Simulation summary

GGA-PBEsol run on Fe2Ir2Pd3 [R3m], on the lattice of Fe2Co2Pd3 finished: mean distance to the closest neighbouring atom = 2.517 Å, average distance from the Ir site to its 12 nearest neighbors = 2.628 Å
PBEsol+SOC run on AgLaOSe [P4/nmm] finished: theoretical Eg = 1.10 eV
GGA-PBEsol run on Pb2SnHg2Se5 [R3m] finished: DOS near EF (about ±0.2 eV) = 0.154 states/eV per atom
TM run on intermetallic LaFe4Al8 [I4/mmm], (001) plane strained biaxially by -2.25% finished: DOS near EF (about ±0.4 eV) = 0.571 states/eV per atom, spin polarization around the Fermi energy = -33.79 %, largest on-site spin moment = 1.516 Bohr magnetons